{"compound": "Cs2PtSn", "space_group": "Cmcm", "system": "no spin", "method": "r2SCAN", "density [g/cc]": 5.41, "E_coh [eV per atom]": 2.83, "density of states at the Fermi energy [per eV per atom]": 0.677}
{"compound": "Cu2BeO3", "space_group": "I-4m2", "method": "r2SCAN", "density [g/cc]": 5.46, "E_coh [eV per atom]": 4.82}
{"compound": "TiRhSi", "space_group": "P-62m", "method": "r2SCAN", "density [g/cc]": 6.92, "formation energy with respect to competing phases [meV atom⁻¹]": 22, "E_coh [eV per atom]": 5.93, "density of states at the Fermi energy [per eV per atom]": 0.75}
{"compound": "KMgVO4", "space_group": "P63", "method": "r2SCAN", "density [g/cc]": 2.53, "E_coh [eV per atom]": 5.33}
{"compound": "Pb(OH)I", "space_group": "Pnma", "method": "r2SCAN", "density [g/cc]": 6.59, "formation energy with respect to competing phases [meV atom⁻¹]": -33, "E_coh [eV per atom]": 3.36, "measured": "density = 6.827 g/cm³ (iodolaurionite, single crystal, 288 K, specific gravity)"}
{"compound": "Re5Co3H", "space_group": "P3m1", "method": "r2SCAN", "density [g/cc]": 17.13, "formation energy with respect to competing phases [meV atom⁻¹]": 128, "E_coh [eV per atom]": 5.90, "density of states at the Fermi energy [per eV per atom]": 0.66}
{"compound": "Zr2Co4AlSn", "space_group": "P4/mmm", "method": "PBE", "density [g/cc]": 7.92, "formation energy with respect to competing phases [meV atom⁻¹]": 12, "E_coh [eV per atom]": 5.33, "density of states at the Fermi energy [per eV per atom]": 0.35}
{"compound": "BaCuVSe4", "space_group": "Ama2", "method": "r2SCAN+rVV10", "density [g/cc]": 4.95, "formation energy with respect to competing phases [meV atom⁻¹]": 58, "E_coh [eV per atom]": 4.26}